Computed values

* the aqueous cleavage of the Si-Si bond of SiH2-Si on an edge of a ten-atom cage cut from silicon and capped with H, as on a (100) face (a cluster model of silicon) by HF2⁻ with NH4⁺, 3 further explicit waters, etchant at 1 mol/L, its parts already together, associative path: PBE0-D3(BJ)/SMD//B3LYP-D4 (remark: this method missed its lab check) Gibbs free energy of the reactant complex relative to the separated reactants at 25 °C 22.2 kJ/mol, relative Gibbs free energy of TS1 (Si-F bond forming and 2 H transfers, 25 °C, separated reactants set to zero) 74.7 kJ/mol, relative Gibbs energy of intermediate 1 (adduct, 25 °C, separated reactants = 0) 61.7 kJ/mol, relative Gibbs energy ΔG of INT2 (bond cleaved, incoming group bound to the central atom, 25 °C, separated reactants as zero) 97.2 kJ/mol, free energy of the H-transfer transition state TS3 relative to the isolated reactants at 25 °C 110.5 kJ/mol, ΔG of the product complex vs. separated reactants (25 °C) -16.5 kJ/mol
* the aqueous cleavage of the Ge-Si bond of GeH2F-SiH3 (a cluster model of SiGe) by OH⁻, 3 further explicit waters, etchant at 1 mol/L, associative path: ωB97M-V/C-PCM//B3LYP-D4 (remark: this method missed its lab check) Gibbs free energy of the reactant complex relative to the separated reactants at 25 °C 38.4 kJ/mol, relative Gibbs energy of intermediate 1 (adduct, 25 °C, separated reactants = 0) -16.4 kJ/mol, relative Gibbs energy ΔG of INT2 (bond cleaved, incoming group bound to the central atom, 25 °C, separated reactants as zero) 73.9 kJ/mol, relative free energy ΔG of the bond-cleaved intermediate Int3 bearing a new group on the centre at 25 °C (separated reactants taken as zero) 67.5 kJ/mol, ΔG‡ of TS4 (H transfer) measured from the separated reactants at 25 °C 69.9 kJ/mol, ΔG of the product complex vs. separated reactants (25 °C) -40.4 kJ/mol
* the aqueous cleavage of the Si-Ge bond of Si(GeH3)(OH)2-GeH3 (a cluster model of SiGe) by HF2⁻, 4 further explicit waters, etchant at 1 mol/L, associative path: PBE0-D3(BJ)/SMD//B3LYP-D4 (remark: this method missed its lab check) Gibbs free energy of the reactant complex relative to the separated reactants at 25 °C 6.1 kJ/mol, ΔG‡(TS1) vs. separated reactants (Si–F formation, 25 °C) 46.8 kJ/mol, relative Gibbs energy of intermediate 1 (adduct, 25 °C, separated reactants = 0) 29.9 kJ/mol, ΔG_TS2 relative to the free reactants (Si-Ge breaking, T = 25 °C) 34.1 kJ/mol, relative Gibbs energy ΔG of INT2 (bond cleaved, incoming group bound to the central atom, 25 °C, separated reactants as zero) 13.7 kJ/mol, Gibbs energy ΔG of transition state 3 (involving 2 hydrogen transfers) at 25 °C referenced to the reactants at infinite separation 15.4 kJ/mol
* Si–O bond-breaking reaction of HF with the tin silicate cluster SiF3-OSn(OH)3 in water, 3 additional explicit water molecules, 1 M etchant, associative mechanism: ωB97M-V/SMD//B3LYP-D4 (remark: this method missed its lab check; includes the metal's uptake of water; the metal may hold too few waters; forms with a further bridge, which can be much lower, were left out) Gibbs free energy of the reactant complex relative to the separated reactants at 25 °C -43.5 kJ/mol, G(TS1) − G(separated reactants) for Si–F bond formation with H transfer at 25 °C -26.8 kJ/mol, relative Gibbs energy of intermediate 1 (adduct, 25 °C, separated reactants = 0) -52.3 kJ/mol, ΔG(TS2, 2 H transfers) vs. separated reactants at 25 °C -29.1 kJ/mol, ΔG(separated reactants → adduct Int2) at 25 °C -45.5 kJ/mol, relative Gibbs energy of the third transition state (Si-O bond formation, 25 °C, separated reactants = 0) -34.5 kJ/mol
* Si–O scission in Si(OH)3-OH by HF(aq), 4 additional explicit water molecules, 1 M etchant, associative mechanism: r2SCAN-D4/SMD//B3LYP-D4 (remark: this method missed its lab check) Gibbs free energy of the reactant complex relative to the separated reactants at 25 °C 10.3 kJ/mol, ΔG‡(TS1) vs. separated reactants (Si–F formation, 25 °C) 51.2 kJ/mol, relative Gibbs energy of intermediate 1 (adduct, 25 °C, separated reactants = 0) 25.5 kJ/mol, ΔG(separated reactants → adduct Int2) at 25 °C 15.2 kJ/mol, ΔG‡ for Si-O bond cleavage via TS3 measured from the separated reactants at 25 °C 25.2 kJ/mol, ΔG of the product complex vs. separated reactants (25 °C) -8.1 kJ/mol
* aqueous-phase Si–N bond cleavage by H2O in the silicon nitride model cluster Si(OH)3-NHSiH3, without additional explicit water molecules, etchant 1 mol L⁻¹, direct path (no adduct): r2SCAN-D4/SMD//B3LYP-D4 (remark: this method missed its lab check) Gibbs free energy of the reactant complex relative to the separated reactants at 25 °C 5.9 kJ/mol, activation free energy with respect to the isolated reactants at 25 °C (Si–O formation with Si–N scission) 121.1 kJ/mol, ΔG of the product complex vs. separated reactants (25 °C) -26.9 kJ/mol
* cleavage of the Ti–O bond by aqueous F⁻ in the Ti(OH)F2-OTi(OH)3 cluster model of TiO2, 1 M etchant, 3 more waters treated explicitly, bond from the metal to the incoming group forms first: LC-ωPBE-D3(BJ)/SMD//B3LYP-D4 (remark: this method missed its lab check; includes the metal's uptake of water; the metal may hold too few waters; forms with a further bridge, which can be much lower, were left out) Gibbs free energy of the reactant complex relative to the separated reactants at 25 °C -11.5 kJ/mol, G(TS1) − G(separated reactants) for Ti–F bond formation with H transfer at 25 °C 10.9 kJ/mol, free energy of intermediate 1 (bond not yet cleaved, new ligand other than water bound to the metal) at 25 °C with respect to the separated reactants -37.8 kJ/mol, ΔG of TS2 vs. separated reactants (H transfer, 25 °C) 0.0 kJ/mol, Gibbs free energy of the second intermediate (bond intact, new non-water ligand on the metal) relative to the separated reactants at 25 °C -29.6 kJ/mol, ΔG of the product complex vs. separated reactants (25 °C) -10.9 kJ/mol
* Si-O bond breaking by HF2⁻(aq) in SiO2 modeled as a Si(OSiH3)(OH)2-OSiH3 cluster, 6 additional explicit water molecules, 1 M etchant, associative mechanism: LC-ωPBE-D3(BJ)/SMD//B3LYP-D4 (remark: this method missed its lab check) Gibbs free energy of the reactant complex relative to the separated reactants at 25 °C 18.1 kJ/mol, ΔG‡(TS1) vs. separated reactants (Si–F formation, 25 °C) 46.9 kJ/mol, relative Gibbs energy of intermediate 1 (adduct, 25 °C, separated reactants = 0) 40.8 kJ/mol, ΔG(separated reactants → adduct Int2) at 25 °C 42.1 kJ/mol, ΔG‡ for Si-O bond cleavage via TS3 measured from the separated reactants at 25 °C 44.4 kJ/mol, ΔG of the product complex vs. separated reactants (25 °C) 23.5 kJ/mol
* bond-breaking attack by aqueous H2O2, whose O–O bond stays intact, on the Hf–O bond of the Hf-silicate model cluster Hf(OSiH3)2(OH)–OSiH3, 1 M etchant, 3 more waters treated explicitly, bond from the metal to the incoming group forms first: r2SCAN-D4/SMD//B3LYP-D4 (remark: this method missed its lab check; includes the metal's uptake of water; the metal may hold too few waters; forms with a further bridge, which can be much lower, were left out) Gibbs free energy of the reactant complex relative to the separated reactants at 25 °C -45.7 kJ/mol, G(TS1) − G(separated reactants) for Hf–O bond formation with H transfer at 25 °C -5.0 kJ/mol, free energy of intermediate 1 (bond not yet cleaved, new ligand other than water bound to the metal) at 25 °C with respect to the separated reactants -51.7 kJ/mol, ΔG(TS2, 2 H transfers) vs. separated reactants at 25 °C -31.9 kJ/mol, Gibbs free energy of the second intermediate (bond intact, new non-water ligand on the metal) relative to the separated reactants at 25 °C -27.1 kJ/mol, ΔG‡ for Hf-O bond cleavage via TS3 measured from the separated reactants at 25 °C -1.3 kJ/mol
* H3PO4-mediated hydrolytic scission of the Si–O bond in aqueous SiF3-OHf(OH)3 (a molecular model of hafnium silicate), 3 additional explicit water molecules, 1 M etchant, associative mechanism: ωB97M-V/C-PCM//B3LYP-D4 (remark: this method missed its lab check; includes the metal's uptake of water; the metal may hold too few waters; forms with a further bridge, which can be much lower, were left out) Gibbs free energy of the reactant complex relative to the separated reactants at 25 °C -53.2 kJ/mol, relative Gibbs free energy of TS1 (Si-O bond forming and 2 H transfers, 25 °C, separated reactants set to zero) -48.3 kJ/mol, relative Gibbs energy of intermediate 1 (adduct, 25 °C, separated reactants = 0) -64.5 kJ/mol, ΔG(separated reactants → adduct Int2) at 25 °C -32.9 kJ/mol, relative Gibbs energy of the third transition state (Si-O bond formation, 25 °C, separated reactants = 0) -33.3 kJ/mol, Int3 adduct free energy vs. free reactants (25 °C) -55.2 kJ/mol
* rupture of the Si–N linkage upon HF2⁻ attack on SiF3–NHSiH3 (a molecular model of silicon nitride) in aqueous media, 2 additional explicit water molecules, 1 M etchant, associative mechanism: ωB97M-V/SMD//B3LYP-D4 (remark: this method missed its lab check) Gibbs free energy of the reactant complex relative to the separated reactants at 25 °C 19.8 kJ/mol, G(TS1) − G(separated reactants) for Si–F bond formation with H transfer at 25 °C 20.2 kJ/mol, relative Gibbs energy of intermediate 1 (adduct, 25 °C, separated reactants = 0) -21.2 kJ/mol, ΔG(separated reactants → adduct Int2) at 25 °C -2.2 kJ/mol, Int3 adduct free energy vs. free reactants (25 °C) -58.3 kJ/mol, Gibbs free energy change at 25 °C on going from the separated reactants to transition state 4 (breaking of the Si-N bond) -28.3 kJ/mol
* Ge-O bond breaking by HF2⁻(aq) in GeO2 modeled as a Ge(OGeH3)2(OH)-OGeH3 cluster, 3 additional explicit water molecules, 1 M etchant, associative mechanism: PBE0-D3(BJ)/SMD//B3LYP-D4 (remark: this method missed its lab check) Gibbs free energy of the reactant complex relative to the separated reactants at 25 °C 14.4 kJ/mol, ΔG‡(TS1) vs. separated reactants (Ge–F formation, 25 °C) 44.0 kJ/mol, relative Gibbs energy of intermediate 1 (adduct, 25 °C, separated reactants = 0) 23.4 kJ/mol, ΔG(separated reactants → adduct Int2) at 25 °C 25.1 kJ/mol, ΔG of the product complex vs. separated reactants (25 °C) 7.1 kJ/mol
* aqueous-phase Si–N bond cleavage by H2O in the silicon nitride model cluster SiF3-N(SiH3)2, associative reaction in pure water with 2 more waters included explicitly: LC-ωPBE-D3(BJ)/SMD//B3LYP-D4 (remark: this method missed its lab check) Gibbs free energy of the reactant complex relative to the separated reactants at 25 °C 31.6 kJ/mol, ΔG‡(TS1) vs. separated reactants (Si–O formation, 25 °C) 34.5 kJ/mol, relative Gibbs energy of intermediate 1 (adduct, 25 °C, separated reactants = 0) 6.3 kJ/mol, ΔG_TS2 relative to the free reactants (Si-O bond forming, T = 25 °C) 43.3 kJ/mol, ΔG(separated reactants → adduct Int2) at 25 °C 29.1 kJ/mol, free energy of the third transition state (Si-O bond breaking with hydrogen transfer) with respect to the isolated reactants at 25 °C 44.6 kJ/mol
* the aqueous cleavage of the Ge-Si bond of Ge(SiH3)(OH)2-SiH3 (a cluster model of SiGe) by water, 2 further explicit waters, in pure water, direct path with no adduct: ωB97M-V/C-PCM//B3LYP-D4 (remark: this method missed its lab check) Gibbs free energy of the reactant complex relative to the separated reactants at 25 °C 12.1 kJ/mol, free energy of TS1 (forming Ge-O, breaking Ge-Si) relative to isolated reactants at 25 °C 168.6 kJ/mol, ΔG(separated reactants → intermediate) at 25 °C, with the bond cleaved and a new substituent on the central atom 165.8 kJ/mol, ΔG of the product complex vs. separated reactants (25 °C) -12.9 kJ/mol
* H3PO4 attack on a Si(OH)F2-OSiH3 cluster representing SiO2 with Si–O bond rupture in aqueous medium, 6 additional explicit water molecules, 1 M etchant, associative mechanism: PBE0-D3(BJ)/SMD//B3LYP-D4 (remark: this method missed its lab check) Gibbs free energy of the reactant complex relative to the separated reactants at 25 °C 12.5 kJ/mol, ΔG‡(TS1) vs. separated reactants (Si–O formation, 25 °C) 33.9 kJ/mol, relative Gibbs energy of intermediate 1 (adduct, 25 °C, separated reactants = 0) 24.6 kJ/mol, ΔG(separated reactants → adduct Int2) at 25 °C 52.0 kJ/mol, ΔG of the product complex vs. separated reactants (25 °C) 26.7 kJ/mol
* the aqueous cleavage of the Ge-O bond of Ge(OH)3-OGe(OH)3 (a cluster model of GeO2) by oxalic acid, 3 further explicit waters, etchant at 1 mol/L, associative path: ωB97M-V/SMD//B3LYP-D4 (remark: this method missed its lab check) Gibbs free energy of the reactant complex relative to the separated reactants at 25 °C 26.3 kJ/mol, ΔG‡(TS1) vs. separated reactants (Ge–O formation, 25 °C) 54.0 kJ/mol, relative Gibbs energy of intermediate 1 (adduct, 25 °C, separated reactants = 0) 33.1 kJ/mol, ΔG(separated reactants → adduct Int2) at 25 °C 16.3 kJ/mol, G(TS3) − ΣG(isolated reactants) for Ge–O bond making with H transfer at 25 °C 40.1 kJ/mol, Int3 adduct free energy vs. free reactants (25 °C) 1.8 kJ/mol
* the aqueous cleavage of the Ti-O bond of Ti(OH)3-OTi(OH)3 (a cluster model of TiO2) by water, no further explicit waters, etchant at 1 mol/L, hydrolysis: PBE0-D3(BJ)/SMD//B3LYP-D4 (remark: this method missed its lab check; includes the metal's uptake of water; the metal may hold too few waters; forms with a further bridge, which can be much lower, were left out) Gibbs free energy of the reactant complex relative to the separated reactants at 25 °C -1.4 kJ/mol, activation free energy ΔG‡ for breaking the Ti-O bond at 25 °C (referenced to infinitely separated reactants) 47.4 kJ/mol, ΔG of the product complex vs. separated reactants (25 °C) 29.7 kJ/mol
* HCl attack on a Ti(OH)3-OTi(OH)3 cluster representing TiO2 with Ti–O bond rupture in aqueous medium, 1 M pre-complexed etchant, +3 explicit H2O, new metal-ligand bond forms first: r2SCAN-D4/SMD//B3LYP-D4 (remark: this method missed its lab check; includes the metal's uptake of water; the metal may hold too few waters; forms with a further bridge, which can be much lower, were left out) Gibbs free energy of the reactant complex relative to the separated reactants at 25 °C -33.5 kJ/mol, ΔG‡(TS1) vs. separated reactants (Ti–Cl formation, 25 °C) -16.8 kJ/mol, free energy at 25 °C of the intermediate with the bond unbroken and a new non-aqua ligand on the metal centre, relative to the isolated reactants -13.3 kJ/mol, ΔG_TS2 relative to the free reactants (Ti-O breaking, T = 25 °C) 21.8 kJ/mol, ΔG of the product complex vs. separated reactants (25 °C) 5.4 kJ/mol
* aqueous-phase oxidation of SiH(GeH3)2-GeH3 (a model cluster for SiGe) with H2SO5 at the Si-Ge bond, concerted oxidation pathway, 3 extra explicit waters, 1 mol L⁻¹ pre-associated etchant: r2SCAN-D4/SMD//B3LYP-D4 (remark: this method missed its lab check) Gibbs free energy of the reactant complex relative to the separated reactants at 25 °C 35.5 kJ/mol, Gibbs energy barrier ΔG‡ from separated reactants, new Si-O and Ge-O bonds, cleaved Si-Ge and O-O bonds and 2 H transfers, 25 °C 99.5 kJ/mol, ΔG of the product complex vs. separated reactants (25 °C) -380.3 kJ/mol
* Si–O bond-breaking reaction with two HF in aqueous etching of SiO2, modeled by the Si(OSiH3)(OH)2-OH cluster, microsolvated by 3 additional H2O, c(preassociated etchant) = 1 mol/L, associative path: LC-ωPBE-D3(BJ)/SMD//B3LYP-D4 (remark: this method missed its lab check) Gibbs free energy of the reactant complex relative to the separated reactants at 25 °C 25.7 kJ/mol, G(TS1) − G(separated reactants) for Si–F bond formation with H transfer at 25 °C 62.3 kJ/mol, relative Gibbs energy of intermediate 1 (adduct, 25 °C, separated reactants = 0) 42.8 kJ/mol, ΔG(TS2, 3 H transfers) vs. separated reactants at 25 °C 45.6 kJ/mol, ΔG(separated reactants → adduct Int2) at 25 °C 22.5 kJ/mol, Int3 adduct free energy vs. free reactants (25 °C) 28.8 kJ/mol
* splitting of the germanium model compound GeH(OH)2-GeH3 at the Ge-Ge bond by the NH2O⁻ anion in water, 3 additional explicit water molecules, 1 M etchant, associative mechanism: ωB97M-V/SMD//B3LYP-D4 (remark: this method missed its lab check) Gibbs free energy of the reactant complex relative to the separated reactants at 25 °C 2.8 kJ/mol, relative Gibbs energy of intermediate 1 (adduct, 25 °C, separated reactants = 0) 5.9 kJ/mol, Gibbs free energy of TS2 (Ge–Ge bond cleavage) relative to the separated reactants at 25 °C 65.8 kJ/mol, relative Gibbs energy ΔG of INT2 (bond cleaved, incoming group bound to the central atom, 25 °C, separated reactants as zero) 46.8 kJ/mol, free energy of the H-transfer transition state TS3 relative to the isolated reactants at 25 °C 69.6 kJ/mol, ΔG of the product complex vs. separated reactants (25 °C) -0.8 kJ/mol
* aqueous-phase Al–O bond scission in the Al2O3 cluster model Al(OH)2(H2O)-OAl(OH)2(H2O) by CH3COOH, 1 M etchant, 3 more waters treated explicitly, bond from the metal to the incoming group forms first: ωB97M-V/C-PCM//B3LYP-D4 (remark: this method missed its lab check; includes the metal's uptake of water; the metal may hold too few waters; forms with a further bridge, which can be much lower, were left out) Gibbs free energy of the reactant complex relative to the separated reactants at 25 °C -35.9 kJ/mol, ΔG‡(TS1) vs. separated reactants (Al–O formation, 25 °C) -10.7 kJ/mol, free energy at 25 °C of the intermediate with the bond unbroken and a new non-aqua ligand on the metal centre, relative to the isolated reactants -55.4 kJ/mol, ΔG_TS2 relative to the free reactants (Al-O breaking, T = 25 °C) 2.5 kJ/mol, ΔG of the product complex vs. separated reactants (25 °C) -36.2 kJ/mol
* In-N bond breaking by OH⁻(aq) in InN modeled as an In(OH)F(H2O)-NHIn(OH)2(H2O) cluster, 3 extra explicit H2O, [etchant] = 1 M, hydrolysis pathway: LC-ωPBE-D3(BJ)/SMD//B3LYP-D4 (remark: this method missed its lab check; includes the metal's uptake of water; the metal may hold too few waters; forms with a further bridge, which can be much lower, were left out) Gibbs free energy of the reactant complex relative to the separated reactants at 25 °C -43.6 kJ/mol, ΔG of the product complex vs. separated reactants (25 °C) -60.6 kJ/mol
* oxidation of the Si–Ge bond in Si(GeH3)2(OH)-GeH3 (a cluster model of SiGe) by aqueous H2O2 in the presence of F⁻, 3 extra waters included explicitly, relative to the preassociated etchant at 1 M, multistep oxidation path: LC-ωPBE-D3(BJ)/SMD//B3LYP-D4 (remark: this method missed its lab check) Gibbs free energy of the reactant complex relative to the separated reactants at 25 °C 5.6 kJ/mol, G(TS1) − G(separated reactants) for Si–O bond formation with H transfer at 25 °C 68.2 kJ/mol, ΔG(separated reactants → intermediate adduct) at 25 °C 61.8 kJ/mol, G(TS2) − G(separated reactants) at 25 °C (TS2: Ge–O formation, Si–Ge and O–O cleavage, H transfer) 105.6 kJ/mol, ΔG of the product complex vs. separated reactants (25 °C) -426.6 kJ/mol